MACE-MPA-0 (machine-learned potential) predicts that trigonal Cr2NbMoN4 [P3m1] has a bulk modulus B of 336 GPa.

GGA-PBEsol gives tetragonal Zr5Ag [P4/mmm] an E_f of -0.05 eV per atom.

HSE gives the (100) surface of Np2Rh2In [P4/mbm] (3.7 Å film) a magnetic moment of 1.70 μB per atom.

PET-OMAD-S (machine-learned potential) gives the (311) face of cubic BaBi3 [Pm-3m] (film thickness 9.1 Å) a surface energy per unit area of 0.39 J/m^2.

BEEF-vdW predicts that the (100) surface of Ag2CuSbSe4 [I-42m] (11.5 Å film) (remark: doubtful: it includes the strain energy of another functional's geometry) has a surface energy per unit area of 0.40 J/m^2.

r²SCAN gives weberite-type Na2Te2O7 a volume of 12.4 Å^3/atom.

r²SCAN+SOC gives the (111) surface of BaSr [Fd-3m] (11.0 Å film) an average DOS within approximately ±0.2 eV of the Fermi level of 1.630 states/eV per atom.

HSE predicts that a neutral vacant W site in orthorhombic MnWO4 (manganese(II) tungstate) [Cmcm] (36-atom cell, μi = μi(pure element)) (remark: not the ground state; doubtful) has a formation enthalpy of 10.69 eV.